First-principles data

BePb₃S₄ (C2/m); PET-OMat-S (machine-learned potential); cell volume per atom 27.2 Å³/atom
ScAgSSe (R3̄m); DFT (r2SCAN); theoretical E_g (direct) 1.831 eV
SbScO₃ (R3m); hybrid DFT (HSE06) (remark: doubtful); hole effective mass m_h* harmonically averaged over directions 1.786 m₀
In₂GaPAs₂ (P3m1); DFT-PBEsol; cell volume per atom 25.4 Å³/atom